ωB97M-V/SMD//B3LYP-D4 gives TS2 for Ti–O cleavage in Ti(OH)₂F-OTi(OH)₃ (TiO₂ cluster model) by HF + H₃O⁺ in water (3 further explicit waters, etchant at 1 mol/L, its parts already together, a path on which the metal first binds the new group; at this point: Ti-O breaks) a Ti-O Wiberg bond order (bond to the leaving group) of 0.04, an intrinsic atomic orbital charge on the central Ti of 1.48 e and an intrinsic atomic orbital charge on the leaving O of -0.64 e.